DFT results

## calcium palladium fluoride CaPdF6 in R-3, No. 148, (01-12)-oriented surface, outermost layer F, subsurface 2 F, from the bulk band edges
HSE06 hybrid DFT results
ionization potential: 10.5 eV

## BaAl4Sb2O12 (110) surface in I4/m, No. 87, outermost layer half a layer of Ba, subsurface 3 O
r2SCAN meta-GGA results
outer atoms move out from slab middle (Ba): -0.34 Å

## calcium bismuth oxide CaBi2O4 in C2/c, No. 15, O_i, growth conditions giving the lowest defect formation energy
r²SCAN with HSE06 band edges results
formation energy with Fermi level in mid gap: 1.52 eV

## SrAl2O4 in P21, neutral O vacancy, site 2a at 0.34 0.5 0.33, O-rich
r2SCAN meta-GGA results
defect formation energy: 6.5 eV

## zirconium titanium nitride Zr2TiN in Immm, No. 71, (101)-oriented surface, outermost layer Zr, subsurface TiN
r2SCAN meta-GGA results
work function: 2.7 eV

## sodium magnesium nickel hydride Na2Mg2NiH6 in Pnma, No. 62, v_Ni
HSE06 hybrid DFT results
transition level above valence band (+2/0): 0.02 eV
transition level below conduction band (+2/0): 2.58 eV

## Ca2CrHfO6 in P21/c, (10-1) surface, ending in O over O and O
r²SCAN+U results
surface energy: 1.3 J/m²

## K3(SeO4)F in I4/mcm, No. 140, H_i
r²SCAN with HSE06 band edges results
remark: further charges may be stable
zero phonon line (hole capture at charge -1): 3.71 eV
relaxation energy (hole capture at charge -1): 1.70 eV
emission peak if radiative (hole capture at charge -1): 2.02 eV
emission width at 300 K (hole capture at charge -1): 0.79 eV

## BaCO3 in Pmmn, interstitial O
r²SCAN with HSE06 band edges results
remark: further charges may be stable
unpaired electrons (charge 0): 0.00
unpaired electrons (charge -1): 1
unpaired electrons (charge -2): 0.00

## BaTeS3 (100) surface in Pnma, No. 62, outermost layer Te, subsurface 3 S, from the bulk band edges
r²SCAN+rVV10 results
ionization potential: 5.0 eV

## Mg2Si5N8 (001) surface in Cc, No. 9, outermost layer Si, subsurface Mg, from the bulk band edges
r2SCAN meta-GGA results
ionization potential: 5.8 eV

## lanthanum yttrium oxide LaY7O12 in C2/c, No. 15, v_Y, Wyck. 4e, frac. coords [0, 0.72, 0.25]
r²SCAN with HSE06 band edges results
remark: further charges may be stable
zero phonon line (electron capture at charge -2): 3.75 eV
relaxation energy (electron capture at charge -2): 1.21 eV
mean phonon energy (electron capture at charge -2): 46 meV
lower bound on the Huang Rhys factor (electron capture at charge -2): 26.2
classical barrier to nonradiative capture (electron capture at charge -2): 1.33 eV
emission peak if radiative (electron capture at charge -2): 2.54 eV

## C8H9CoNO6 (010) surface in P-1, No. 2, outermost layer N, subsurface H
r²SCAN+rVV10 results
outer atoms move out from slab middle (N): 0.20 Å

## yttrium cobalt germanide YCoGe in Pnma, No. 62, (100)-oriented surface, outermost layer Y, subsurface Co
r2SCAN meta-GGA results
surface energy: 1.7 J/m²

## magnesium scandium gallium oxide MgScGaO4 in Imma, No. 74
r²SCAN with HSE06 band edges results
p type limit above valence band: 1.78 eV
n type limit below conduction band: 1.17 eV

## kutnohorite CaMn(CO3)2 (01-12) surface, outermost layer half a layer of O, subsurface half a layer of C2O2, half a layer of O and CaMn, from the bulk band edges
HSE06 hybrid DFT results
ionization potential: 7.4 eV

## scandium gallium oxide Sc3GaO6 in R-3, No. 148, Ga_Sc
DD-RSH-CAM results
transition level above valence band (+2/0): 1.81 eV
transition level below conduction band (+2/0): 6.01 eV

## Cu2MgSiTeSe3 in Cm, No. 8, N_Te, growth conditions giving the lowest defect formation energy
r²SCAN with HSE06 band edges results
formation energy with Fermi level at valence band top (charge 0): 3.19 eV
formation energy with Fermi level at valence band top (charge -1): 3.27 eV

## rubidium sulfide Rb2S2 in P-62m, No. 189, As_S, 4h site at (1/3, 2/3, 0.18)
HSE06 hybrid DFT results
transition level above valence band (+1/0): 0.66 eV
transition level below conduction band (+1/0): 2.02 eV
transition level above valence band (0/-1): 2.11 eV
transition level below conduction band (0/-1): 0.57 eV

## Y2MgFeC in P4/mmm, (110) surface, ending in MgFeC over 2 Y
r2SCAN meta-GGA results
work function: 3.4 eV

## BaBiSbO6 in P-31c, No. 163, K_Ba, reservoirs: phases into which the host would decompose
r²SCAN with HSE06 band edges results
formation energy with Fermi level at valence band top (charge 0): 2.35 eV
formation energy with Fermi level at valence band top (charge -1): 3.42 eV

## calcium iridium phosphide CaIr2P2 in P3221, No. 154, (0001)-oriented surface, outermost layer Ir, subsurface P, from the bulk band edges
r2SCAN meta-GGA results
ionization potential: 4.6 eV

## zinc indium tin phosphide ZnIn2SnP4 in I-42m, No. 121, Fe_Sn
r²SCAN with HSE06 band edges results
zero phonon line (electron capture at charge 0): 1.17 eV
relaxation energy (electron capture at charge 0): 0.11 eV
emission peak if radiative (electron capture at charge 0): 1.06 eV
emission width at 300 K (electron capture at charge 0): 0.18 eV

## K2MgCl4 in I4/mmm, (001) surface, ending in Cl over K, from the bulk band edges
HSE06 hybrid DFT results
ionization potential: 7.2 eV

## α-quartz GeO2 in P3121, Hf on Ge's site next to N on O's site
r2SCAN meta-GGA results
remark: the host may rearrange around Hf_Ge–N_O(+2); the host may rearrange around N_O(+2)
binding energy (positive if they attract) (Hf_Ge(0) + N_O(+2) → Hf_Ge–N_O(+2)): 0.78 eV

## ScInF4 in C2/c, O on F's site, site 8f at 0.21 0.46 0.69
HSE06 hybrid DFT results
transition level above valence band (+1/0): 0.66 eV
transition level below conduction band (+1/0): 3.01 eV
transition level above valence band (0/-1): 0.66 eV
transition level below conduction band (0/-1): 3.01 eV

## tetragonal Ba2YCu3O6 (101) surface, outermost layer CuO, subsurface Ba
r2SCAN meta-GGA results
outer atoms move out from slab middle (Cu): -0.14 Å
outer atoms move out from slab middle (O): -0.12 Å

## hexagonal YGaO3 (21-30) surface in P63cm, No. 185, outermost layer half a layer of O, subsurface 0.5 Ga (out of YGaO), half a layer of O, YGa0.5O2 (out of YGaO3) and YGaO3 and, on the other side, outermost layer Ga0.5O (out of YGaO3), subsurface half a layer of O, YGa0.5O (out of YGaO), half a layer of O and YGaO3
r2SCAN meta-GGA results
mean surface energy: 0.99 J/m²
filled surface states above valence top: 0.32 eV
mean tensile surface stress averaged over directions: 1.0 N/m

## intermetallic Ca2NiCu in R3m, No. 160
r²SCAN+rVV10 results
layer strain when freed: 1.0 %
layer spacing in the crystal: 7.15 Å
shortest contact between layers: 4.17 Å

## Zr0.619W0.381S2 in P-3m1, No. 164, substitutionally disordered alloy
r²SCAN+rVV10 results
volume: 21 Å³ per atom

## GaV2O6 in Cm, (010) surface, ending in GaV2O6 over GaV2O6, from the bulk band edges
r²SCAN+U results
electron affinity: 4.9 eV

## cubic double perovskite Sr2AlSbO6 (100) surface, outermost layer Sr2O2, subsurface AlSbO4, from the bulk band edges
r2SCAN meta-GGA results
ionization potential: 4.1 eV